| Formula | Symmetry | Theory | Electronic density of states near the Fermi level (within about 0.4 eV) [states/eV per atom] | Near-E_F spin polarization [%] | Highest spin moment of any atom [Bohr magnetons] |
|---|---|---|---|---|---|
| monoclinic Al₃Co₄Ir₄Rh | P2/m, monoclinic | PBEsol | 1.190 | -28.43 | 1.118 |